DFT results

* O-site N near the a-Al$_{2}$O$_{3}$/a-InGaZnO$_{4}$ interface, 2.7 Å into the amorphous InGaZnO4 from interface 2, at a site bonded to 1 Ga + 2 In + 1 Zn, Fermi level at the VBM of amorphous InGaZnO4, against N2 molecules and O2 molecules: HISS (remark: one site in one model; a nearby site is lower; a lower state of another sort isn't counted; includes a wider rearrangement of the stack; an unsure charge correction; not checked against measurements) defect formation energy in charge state +3 -3.10 eV